DFT results

formula	space group	case	method	remark	energy relative to the ordered Pm structure [meV/atom]
Mo2SSe3	P-1	-	LDA	doubtful: it includes the strain energy of another functional's geometry	-0.369
MnFe5CoGe	P2/m	P2/m order with 29% unlike pairs	SevenNet-0 (machine-learned potential)	-	-5.434
AcLaTl2Te3Se	Cm, No. 8	Cm order with 50% unlike pairs	PBEsol	-	5.264
Pb3GeSe4	R-3m	-	LDA	doubtful: it includes the strain energy of another functional's geometry	-4.198
Hg4Se3S	Cm, No. 8	-	r2SCAN+D4	doubtful: it includes the strain energy of another functional's geometry	0.276
Na2MgZrSeS3	C2/m, No. 12	C2/m order with 44% unlike pairs	BEEF-vdW	doubtful: it includes the strain energy of another functional's geometry	0.198
PdPt3Si4	Cm, No. 8	-	rSCAN	doubtful: it includes the strain energy of another functional's geometry	1.416
CaLa3Pt2Si2	P-1, No. 2	-	HSE06	doubtful: it includes the strain energy of another functional's geometry	-0.575